DFT results

CHC(a) → C2(a) + H(a) on the Ru(0001) surface with a preadsorbed oxygen density of 3.9 atoms/nm², supercell area of 1.02 nm² by harmonic transition-state theory on r2SCAN+rVV10//rev-vdW-DF2 (remark: the same calculation in rev-vdW-DF2 missed its lab check on clean surfaces' barriers; the layer rearranges into a higher form than its reference, and a lower one may exist) => log10 k_f(200 °C) in s⁻¹ -0.9, log10 k_f(300 °C) in s⁻¹ 1.6, log10 k_f(400 °C) in s⁻¹ 3.4, log10 k_b (s⁻¹ per site, unit coverages) at 300 °C 7.1
reaction Cu(cyclo[CCH2CH2CHCHCH2CH2CH])* → Cu* + cyclo[CCH2CH2CHCHCH2CH2CH]* on Al-terminated θ-CuAl2(001) by harmonic transition-state theory on optB88-vdW//rev-vdW-DF2 (remark: the same calculation in rev-vdW-DF2 missed its lab check on barriers; the surface itself rearranges; the saddle has no imaginary mode on a rigid slab) => log10 k_f(200 °C) in s⁻¹ 10.1, log10 k_f(300 °C) in s⁻¹ 10.6, log10 k_f(400 °C) in s⁻¹ 11.0, log10 k_b (s⁻¹ per site, unit coverages) at 300 °C 9.3
bond scission of adsorbed CH3NC(CH3)NC that gives CH2NC(CH3)NC* and H* on rhodium (111) by harmonic transition-state theory on RPBE//rev-vdW-DF2 => log10 k_f(200 °C) in s⁻¹ 6.3, log10 k_f(300 °C) in s⁻¹ 7.4, log10 k_f(400 °C) in s⁻¹ 8.1, log10 k_b (s⁻¹ per site, unit coverages) at 300 °C 6.8
surface step CH3CHO* + O* → CH2CHO* + OH* on the (110) face of molybdenum by harmonic transition-state theory on rev-vdW-DF2 (remark: this method missed its lab check on barriers) => log₁₀(k_1/s⁻¹), forward step, per site with θ = 1 for each adsorbed reactant, T = 200 °C -1.0, log₁₀(k_1/s⁻¹), forward step, per site with θ = 1 for each adsorbed reactant, T = 300 °C 1.4, log₁₀(k_1/s⁻¹), forward step, per site with θ = 1 for each adsorbed reactant, T = 400 °C 3.0, log10 k_b (s⁻¹ per site, unit coverages) at 300 °C 6.9